Simulation summary

Formula & Symmetry & Case & Method & Calculated bandgap [eV] & experimental value \\
\hline
CaMg2As2 (calcium magnesium arsenide) & P-3m1 & under 3 GPa & HSE06@PBE & 1.85 & - \\
zinc silicon nitride & R3m & -0.75% (0001) biaxial strain & HSE06@PBE & 2.23 & - \\
C15 TaV2 & Fd-3m & - & WC & 0.00 & band gap = 0 eV (C-15, a metal, no gap) \\
Ti-Mo-Cu compound TiMoCu2 & P4mm & - & LDA (VWN) & 0.00 & - \\